Simulation summary

AgSnSb (space group F-43m); PBEsol; polycrystalline longitudinal sound velocity 3.347 km s⁻¹; polycrystalline transverse sound velocity 1.292 km s⁻¹; Debye temperature from elastic constants 148.3 K
MoMnFeGa (space group P-43m); MACE-MPA-0 (machine-learned potential); polycrystalline longitudinal sound velocity 6.034 km s⁻¹; polycrystalline transverse sound velocity 3.102 km s⁻¹; Debye temperature from elastic constants 439.1 K